First-principles data

BEEF-vdW gives Ta2TiRh9 (P-3m1) an electronic DOS in a window of about ±0.4 eV centered on the Fermi energy of 0.741 states/eV per atom. DFT-LDA gives LuScIn₄S₈ (#12) an electronic DOS in a window of about ±0.4 eV centered on the Fermi energy of 0.385 states/eV per atom. BEEF-vdW gives PtAu2Hg (Cmm2) an electronic DOS in a window of about ±0.4 eV centered on the Fermi energy of 0.345 states/eV per atom. HSE12 gives Ta₄Nb₃ (#191) an electronic DOS in a window of about ±0.4 eV centered on the Fermi energy of 0.608 states/eV per atom.